DFT results

r2SCAN+rVV10 gives a surface W atom (bonded to 10 W, and to F of the adsorbate; 0.3 Å above the adsorbate-free surface's top heavy atom) beside reacted hexafluorobutadiene (split into 3 × F (on W) and C4F3 (on W)) on bare W(110) (coverage 0.88 per nm²) (remark: other products may be lower) a d_min(W–W) of 2.64 angstrom, a maximum W–W bond length of 3.35 angstrom and a surface–adsorbate W–F bond length of 1.87 angstrom. rev-vdW-DF2 on r2SCAN+rVV10 geometries gives Ru single atom on pristine 1H-phase WSe2 monolayer, free-standing (remark: not checked against measurements; assumes that the spin changes freely) a ΔE‡ for passage through the sheet, relative to the landing site of 1.25 eV. rev-vdW-DF2//r2SCAN+rVV10 predicts that the etch step (*O)SiF3 + PF5(g) → *OPF4 + SiF4(g) (PF5 breaking the last Si-O back bond; once the site has reacted with 1 HF) on hydroxylated (0001) surface of α-quartz SiO2 with 9.7 geminal Si-OH groups per nm² (computational cell spanning 1.44 nm² in the surface plane) (remark: r2SCAN+rVV10 missed its lab check on barriers; includes a rearrangement after desorption; the saddle covers only part of the step) has an effective activation energy Ea,eff (largest rise from any state to any subsequent state, desorption included) of 3.09 eV. CCSD(T)//ωB97X-D3(BJ) gives gaseous GaMe(AsH3) (name: (arsine)(methyl)gallium) (remark: not checked against measurements) a VIE of 7.53 eV and an adiabatic IE of 7.13 eV. ωB97X-D3(BJ) gives an intermediate of the gas-phase silylation Ir(C2H4)2Cp + SiH4 → Ir(C2H4)2(SiH3) + CpH (singlet, whose only reacting bonds are the old Ir-C and the new Ir-Si) a H-C bond distance (bond that forms during the reaction) of 2.51 angstrom and a bond order (Mayer) of the H–C bond formed on going from reactants to products of 0.02. r2SCAN with HSE06 band edges gives copper substituting for boron in c-BP (remark: this method missed its lab check) a highest stable charge state of 1 e and a minimum stable charge q_min of -2 e. DFT-r2SCAN gives copper substituting for gallium in GaAs (charge -2, atom: As with 1 Cu at 2.36 Å and 3 Ga at 2.42 Å, 2.4 Å from the defect) a ground-state partial charge on arsenic from Bader analysis of -0.59 e and a change in As Bader charge relative to the perfect crystal of 0.08 e. LC-ωPBE gives a Ge•(O₂Ge) dangling bond near the Ge(001)/GeO2 boundary in interface model 2 (1.1 Å into the amorphous GeO2 from interface 1, total charge 0, reaction: Ge• + H2 → Ge-H + H) (remark: one path at one site in one model; not checked against measurements) a forward reaction barrier of 1.08 eV. ωB97M-V/SMD//B3LYP-D4 with 12 explicit outer waters gives the aqueous half-reaction [MoO3F(OH)(H2O)]²⁻ + H⁺ + e⁻ ⇌ [MoOF(OH)4]²⁻ (remark: the method's mean absolute error on like measurements is 0.19 V) a standard redox potential (vs. SHE) of 0.20 V. DFT-PBEsol gives gallium-doped Hf0.5Zr0.5O2 in the polar Pca2_1 phase, Ga on 6.25% of cation sites with compensating V_O on 1.56% of O sites ((001) film, -2% biaxial strain, Hf15Zr15Ga2O63 SQS cell, single domain, axis 1 = long axis, axis 3 ∥ P (fluorite reference)) (remark: not checked against measurements) a piezoelectric charge constant d33,f of a clamped film, perpendicular to the film plane of -0.82 pm/V. rev-vdW-DF2 with spin-orbit coupling gives 1L-MoS2/1L-WS2/1L-MoS2 (AbA BaB AbA) (stacking listed bottom to top, anions in uppercase, layers strained to a common in-plane lattice constant) (remark: not checked against measurements) a share of the CBM partial charge density in layer 2 from the bottom of 42 % and a share of the CBM partial charge density in layer 3 from the bottom of 29 %. PBEsol on HSE06 geometries gives lanthanum substituting for zirconium in monoclinic ZrO2 (charge +1, spin 1, about C1 symmetry, nucleus: Zr with 7 O at 2.01 to 2.35 Å, 2.13 Å from the atom with the most spin) (remark: a lower, rearranged state exists; the isotropic part lacks core polarization) a ⁹¹Zr anisotropic hyperfine coupling constant b (A∥ = a + 2b) of -0.77 MHz. ωB97X-D3(BJ) gives gaseous Si(vinyl)Cl2⁻ (singlet, anion of: dichloro(vinyl)silicon) a distance from central Si to ligand C of 1.915 angstrom, a distance from central Si to ligand Cl of 2.212 angstrom, a bond angle ∠(C–Si–Cl) of 95 ° and a Cl-Si-Cl bond angle of 97 °. DFT-r2SCAN predicts that Ni migration by the vacancy mechanism in Ru (P63/mmc) (on Ru's site, paired with a vacancy of Ru) (remark: not checked against measurements) has an Em (3D) of 2.05 eV, a highest transition-state energy among the impurity hops, referenced to the ground-state impurity–vacancy complex of 1.65 eV and a solute–vacancy binding enthalpy at 0 K (positive when the pair is bound) of 0.15 eV. HSE06 ΔSCF on r2SCAN+rVV10 geometries gives a Hf atom (in C9H24HfN3; bonded to 3 N, and to 2 O of the surface) of the adsorbed product of the step O-H* + Hf(NEtMe)4 → O-Hf(NEtMe)3* + HNEtMe on hydroxyl-covered monoclinic HfO2(-111) with OH densities of 2.3 nm⁻² (terminal) and 2.3 nm⁻² (bridging) (θ = 0.76 nm⁻²) (remark: its lab check passed, but had no case like this; its calibration, in a metal, may not carry over; the product may have lower forms; less sure for a transition metal in a compound) a Hf 4f7/2 core-electron binding energy (CEBE) from the adsorbate-free substrate's vacuum level on a scale anchored to one measured line of 20.62 eV. DFT-HSE06 predicts that a Si dangling bond (backed by two O and one Si) with added O near the interface of SiO2 on Si(110) (1.4 Å from interface 1 on the amorphous SiO2 side) (remark: one site in one model; the site was built around H, so may be tight; a lower structure may be missing; the passivant also bonds to other atoms; not checked against measurements) has a passivation reaction energy referenced to molecular O2 (EF at Si mid-gap, negative = exothermic) of -4.66 eV and a passivation reaction energy (negative if exothermic) from H2O, releasing H2 (Fermi level at mid-gap of Si) of -2.05 eV. DFT-HSE06 gives Pt on Si's site next to Sn on Si's site in diamond cubic Si (Fd-3m) (net spin 0 μB at charge 0 and 1 μB at charge -1) (remark: the spin is unsure) an acceptor level (1−/0) above Ev of 0.99 eV and an acceptor level (1−/0) below Ec of 0.15 eV. r2SCAN molecular dynamics predicts that a recoiling O atom in MgO (Fm-3m) (bonded to 6 Mg, 184-atom cell at 0 K, kicked along [0.2 -0.44 1], 26° from pointing at a bonded neighbour, on a line that passes 0.8 Å from the Mg atom 4.6 Å ahead) has a peak kinetic energy of any non-PKA atom (39.1 eV recoil) of 10.1 eV and a peak kinetic energy of any non-PKA atom (42.8 eV recoil) of 10.8 eV. LDA on r2SCAN+rVV10 geometries predicts that Ti dopant on the Hf site at the 180° (100) domain wall in orthorhombic Pca2_1 Hf0.5Zr0.5O2 (with the tetragonal pattern reversed and the polar layers in register, cations ordered in planes that alternate along c, charge 0, defect at (0, 0, 0) of the non-polar parent's cell, one defect per 51 Å² of wall, wall moving with oxygen crossing the cation plane) (remark: not checked against measurements) has a pristine-wall migration barrier for the same area of wall of 0.138 eV. RPBE//rev-vdW-DF2 gives the reaction MoOF2* → MoOF* + F* on Mo(111) an activation energy (Ea) relative to the adsorbed reactant state of 0.13 eV. optB88-vdW//rev-vdW-DF2 gives adsorbed SiCl(CH3)3 on Ni(111) (remark: the same calculation in rev-vdW-DF2 missed its lab check on binding energies) a harmonic free energy of adsorption at 10 Pa and 200 °C of 0.49 eV, a harmonic free energy of adsorption at 10 Pa and 300 °C of 0.73 eV and a harmonic free energy of adsorption at 10 Pa and 400 °C of 0.96 eV. PBEsol on HSE06 geometries gives a vacancy of Ge next to a vacancy of Si in zinc-blende SiGe (F-43m) (an ordered alloy, charge -2, spin 1, about Cs symmetry, nucleus: Ge with 3 Si at 2.41 to 2.42 Å, with the most spin, mean of 2 alike) (remark: not a gapped ground state in this method) an integrated spin magnetization in the atom's Voronoi volume of 0.215 electrons. B2GP-PLYP-D3(BJ)//ωB97X-D3(BJ) gives gaseous HfCpCl (name: chloro(cyclopentadienyl)hafnium) (remark: a ground state's spin is unsure) an E(triplet) − E(singlet) of 0.11 eV. r2SCAN-D4/SMD//B3LYP-D4 predicts that the aqueous oxidation of the Si-H bond of SiH-H on an edge of a ten-atom cage cut from silicon and capped with H, as on a (100) face (a cluster model of silicon) by H2O2 (microsolvated by 3 additional waters, etchant at 1 mol L⁻¹, alternative to the lowest-energy path found, oxidation in a single step) (remark: this method missed its lab check) has a Δ‡G at 25 °C (greatest increase from the reactants or any preceding local minimum) of 96.5 kJ/mol. r2SCAN on rescaled PBEsol geometries gives a free-standing 0.8 nm thick (110) film of CoAl (Pm-3m) (4 atomic layers, with 8.9 F atoms/nm² adsorbed in an ordered layer on the top face, 300 K, current along [1-10]) (remark: not checked against measurements) a width-normalised Sharvin conductance GSh/W of 5.15 G₀/nm, a G_ballistic/A of 0.500 ×10¹⁵ S/m², an area-normalized ballistic conductance relative to bulk of 1.32, a conductivity normalised by its bulk value at the same constant τ of 0.581 and a ballistic conductance normalized to the clean-film value in the same crystallographic direction of 0.844. DD-r2SCAN predicts that Ni on La's site in hexagonal La2O3 (P-3m1) (in its lowest form at each charge) (remark: not checked against measurements) has a relaxation volume in charge state -2 with the Fermi level at the valence band maximum of 2.9 Å3 and a relaxation volume for q = -2, EF at the CBM of 1.9 Å3. optB88-vdW//rev-vdW-DF2 gives atomic N adsorbed on Ir(111) precovered with 3.9 C per nm² (1.03 nm² cell) (remark: the same calculation in rev-vdW-DF2 missed its lab check on clean surfaces; the search may have missed a lower arrangement of the layer) a formation energy referenced to gas-phase NH3 and H2 of 1.05 eV and a change in adsorption energy relative to the clean surface (positive = weaker binding) of 0.54 eV. ωB97M(2)//PBE0-D3(BJ) gives the gas-phase reaction PdCp(allyl) + H2 → Pd(allyl)H + CpH (remark: not checked against measurements) a ΔrH(298 K) of 157.6 kJ/mol. r2SCAN with semicore states predicts that an O atom (bonded to 4 Zn at 1.93 to 2.25 Å) in amorphous In-Ga-Zn oxide (In:Ga:Zn = 1:1:4) (defect-free, quenched sample 1) (remark: such values missed their lab check; a learned potential made the glass) has a NQCC C_Q for ¹⁷O of 2.04 MHz. optB88-vdW//rev-vdW-DF2 gives SiBr2Cl2* → SiBr2Cl* + Cl* on the Si-terminated TaSi2(10-12) surface (remark: the same calculation in rev-vdW-DF2 missed its lab check) an activation energy (Ea) relative to the adsorbed reactant state of 0.64 eV and an apparent activation energy relative to the gas-phase reactant of 0.05 eV. PBE0-D3(BJ)//ωB97X-D3(BJ) predicts that the gas-phase dissociative electron attachment e⁻ + SiMe2I → SiMe2 + I⁻ (remark: not checked against measurements) has a thermochemical threshold Eth(0 K) of -0.37 eV. RPBE gives TaN (Fm-3m) (in tension along [110], other stresses relaxed) (remark: in r2SCAN the structure is unstable, or nearly so, even before it's strained) a true tensile stress σ at ε = 1% of 1.64 GPa, a true tensile stress σ at ε = 2.5% of 4.44 GPa, a true tensile stress σ at ε = 5% of 8.05 GPa, a true tensile stress σ at ε = 6.2% of 9.55 GPa, a true tensile stress σ at ε = 6.9% of 9.96 GPa and a true tensile stress σ at ε = 7.5% of 9.84 GPa.